Within r²SCAN, Tc2Sm2O7 in Fd-3m, no. 227 is found to have a DOS effective mass m_d* of the conduction band of 4.2 m₀, a 300 K effective density of conduction-band states N_C of 2.1e+20 per cm³, an energy of the next same-spin conduction band above the lowest conduction band of 0.00 eV, a hole effective mass of 4.0 m₀, a DOS effective mass m*_DOS (holes) of 3.8 m₀ and a N_v at 300 K of 1.8e+20 per cm³.
Within r²SCAN+rVV10, ZnGdCsS3 in Cmcm, no. 63 is found to have a DOS effective mass m_d* of the conduction band of 1.7 m₀, a 300 K effective density of conduction-band states N_C of 5.3e+19 per cm³, an energy of the next same-spin conduction band above the lowest conduction band of 0.02 eV, a hole effective mass of 1.1 m₀, a DOS effective mass m*_DOS (holes) of 1.9 m₀ and a N_v at 300 K of 6.6e+19 per cm³.
PuPb2CsBr8 in P2/m, no. 10 was studied in r²SCAN+rVV10, where its DOS effective mass m_d* of the conduction band equals 8.3 m₀, its 300 K effective density of conduction-band states N_C equals 6e+20 per cm³, its energy of the next same-spin conduction band above the lowest conduction band equals 0.00 eV, its energy of the opposite-spin conduction band minimum above the CBM equals 1.05 eV, its DOS effective mass m*_DOS (holes) equals 11 m₀ and its N_v at 300 K equals 9.4e+20 per cm³.
Within r²SCAN+rVV10, antimony pentachloride in P63/mmc, no. 194 is found to have a DOS effective mass m_d* of the conduction band of 0.46 m₀, a 300 K effective density of conduction-band states N_C of 7.7e+18 per cm³, a CB1–CB2 separation of 0.09 eV, a hole effective mass of 6.2 m₀, a DOS effective mass m*_DOS (holes) of 9.3 m₀ and a N_v at 300 K of 7.1e+20 per cm³.
C20H28CoN4O12 in P-1, no. 2 was studied in r²SCAN+rVV10, where its DOS effective mass m_d* of the conduction band equals 6.4 m₀, its 300 K effective density of conduction-band states N_C equals 4.1e+20 per cm³, its energy of the next same-spin conduction band above the lowest conduction band equals 0.14 eV, its energy of the opposite-spin conduction band minimum above the CBM equals 0.17 eV, its DOS effective mass m*_DOS (holes) equals 14 m₀ and its N_v at 300 K equals 1.3e+21 per cm³.
Within r²SCAN+rVV10, KGdCdTe3 in Cmcm is found to have a DOS effective mass m_d* of the conduction band of 24 m₀, a 300 K effective density of conduction-band states N_C of 3e+21 per cm³, an energy of the next same-spin conduction band above the lowest conduction band of 0.00 eV, a hole effective mass of 0.57 m₀, a DOS effective mass m*_DOS (holes) of 0.85 m₀ and a N_v at 300 K of 2e+19 per cm³.
CrLa3N5 in I4/mcm, no. 140 was studied in r²SCAN, where its DOS effective mass m_d* of the conduction band equals 1.7 m₀, its 300 K effective density of conduction-band states N_C equals 5.4e+19 per cm³, its CB1–CB2 separation equals 0.34 eV, its hole effective mass equals 0.94 m₀, its DOS effective mass m*_DOS (holes) equals 3.3 m₀ and its N_v at 300 K equals 1.5e+20 per cm³.
Within r²SCAN, CdMgPbF6 in P-31c, no. 163 is found to have a DOS effective mass m_d* of the conduction band of 0.68 m₀, a 300 K effective density of conduction-band states N_C of 1.4e+19 per cm³, a CB1–CB2 separation of 0.76 eV, a hole effective mass of 1.4 m₀, a DOS effective mass m*_DOS (holes) of 2.2 m₀ and a N_v at 300 K of 8e+19 per cm³.
C14H16O3S in P-1, no. 2 was studied in r²SCAN+rVV10, where its DOS effective mass m_d* of the conduction band equals 8.4 m₀, its 300 K effective density of conduction-band states N_C equals 6.1e+20 per cm³, its CB1–CB2 separation equals 0.00 eV, its hole effective mass equals 7.2 m₀, its DOS effective mass m*_DOS (holes) equals 14 m₀ and its N_v at 300 K equals 1.3e+21 per cm³.
Within r²SCAN+U, PbV2O10P2 in P21/c, no. 14 is found to have a DOS effective mass m_d* of the conduction band of 18 m₀, a 300 K effective density of conduction-band states N_C of 1.9e+21 per cm³, an energy of the next same-spin conduction band above the lowest conduction band of 0.00 eV, a hole effective mass of 20 m₀, a DOS effective mass m*_DOS (holes) of 12 m₀ and a N_v at 300 K of 1.1e+21 per cm³.
C8H12I2N4Se2 in P-1 was studied in r²SCAN+rVV10, where its DOS effective mass m_d* of the conduction band equals 7.9 m₀, its 300 K effective density of conduction-band states N_C equals 5.6e+20 per cm³, its CB1–CB2 separation equals 0.01 eV, its hole effective mass equals 5.4 m₀, its DOS effective mass m*_DOS (holes) equals 4.7 m₀ and its N_v at 300 K equals 2.5e+20 per cm³.
Rh2AlNa2O6 in C2/m, no. 12 was studied in r²SCAN, where its DOS effective mass m_d* of the conduction band equals 19 m₀, its 300 K effective density of conduction-band states N_C equals 2.2e+21 per cm³, its energy of the next same-spin conduction band above the lowest conduction band equals 1.45 eV, its hole effective mass equals 20 m₀, its DOS effective mass m*_DOS (holes) equals 23 m₀ and its N_v at 300 K equals 2.7e+21 per cm³.
PrLaNa2S4 in P2/m, no. 10 was studied in r²SCAN+rVV10, where its DOS effective mass m_d* of the conduction band equals 0.96 m₀, its 300 K effective density of conduction-band states N_C equals 2.4e+19 per cm³, its CB1–CB2 separation equals 0.04 eV, its hole effective mass equals 1.6 m₀, its DOS effective mass m*_DOS (holes) equals 4.5 m₀ and its N_v at 300 K equals 2.4e+20 per cm³.
CsAgBiF6 in P1 was studied in r²SCAN, where its DOS effective mass m_d* of the conduction band equals 19 m₀, its 300 K effective density of conduction-band states N_C equals 2.1e+21 per cm³, its energy of the next same-spin conduction band above the lowest conduction band equals 3.51 eV, its hole effective mass equals 40 m₀, its DOS effective mass m*_DOS (holes) equals 15 m₀ and its N_v at 300 K equals 1.4e+21 per cm³.
Within r²SCAN+rVV10, C14H19N in P-1, no. 2 is found to have a DOS effective mass m_d* of the conduction band of 8.6 m₀, a 300 K effective density of conduction-band states N_C of 6.4e+20 per cm³, a CB1–CB2 separation of 0.06 eV, a hole effective mass of 12 m₀, a DOS effective mass m*_DOS (holes) of 12 m₀ and a N_v at 300 K of 1e+21 per cm³.
Within r²SCAN+rVV10, C18H28N4O8 in P-1, no. 2 is found to have a DOS effective mass m_d* of the conduction band of 6.3 m₀, a 300 K effective density of conduction-band states N_C of 4e+20 per cm³, a CB1–CB2 separation of 0.01 eV, a hole effective mass of 11 m₀, a DOS effective mass m*_DOS (holes) of 6.8 m₀ and a N_v at 300 K of 4.4e+20 per cm³.